Computed values

- [Cd(C2H4NO2)2(H2O)2](aq), distorted octahedral, singlet, ligand bound by 2 amine N and 2 carboxyl O; ligand, in any protonation state: glycinate: B3LYP-D4/C-PCM with no outer waters shortest Cd–N(amine) bond length 2.306 angstrom, longest Cd–N(amine) bond length 2.322 angstrom, min. Cd–O bond length (ligand carboxyl O) 2.307 angstrom, d_max(Cd–O_carboxyl) 2.343 angstrom, Cd–OH₂ distance 2.447 angstrom